crystal, system, functional, remark, uncorrected reaction energy for adding oxygen to the stoichiometric interface from O2 at 0 K [eV per O added]
a shorted capacitor of polar (Pca21) Hf0.5Zr0.5O2 (111) between Ir(111) electrodes, "6 cation planes thick, ordered alloy, fcc Ir strained to fit the film, abrupt single-domain model, polarization counted from cubic fluorite, with 1 O added for each outermost cation at its top interface, polarized away from the top interface", RPBE on r2SCAN+rVV10 geometries, not checked against measurements; includes any change in the interface's reconstruction, -0.64